Compound; Case; Method; Remark; log Keq at 25 °C; Standard Gibbs energy of reaction (ΔrG°) at 25 °C [kJ/mol]
[TaO(OH)3(H2O)2](aq) + C9H7NO ⇌ [Ta(C9H6NO)(OH)4](aq) + 2 H2O; ligand, in any protonation state: 8-hydroxyquinolinate; ωB97M-V/SMD//B3LYP-D4 with no outer waters; not checked against measurements, and ωB97M-V/SMD's mean absolute error on binding constants is 9.3 log units; 8.7; -49.8